Calculated properties

[rev-vdW-DF2] AlF2* → AlF* + F* on Al/Ru-terminated RuAl(110): r(Al···F) of the scissile bond in the transition structure = 2.72 Å, abs(ν_imag) at the TS, rigid slab = 104 cm⁻¹, Bader charge on the adsorbate in the transition state (net) = 0.10 e, ZPE correction to the forward barrier = -0.02 eV
[rev-vdW-DF2] the reaction Al(CH3)2F* → Al(CH3)2* + F* on Al-terminated D023-ZrAl3(110): r(Al···F) of the scissile bond in the transition structure = 3.26 Å, abs(ν_imag) at the TS, rigid slab = 80 cm⁻¹, Bader charge on the adsorbate in the transition state (net) = -1.42 e, ZPE correction to the forward barrier = -0.03 eV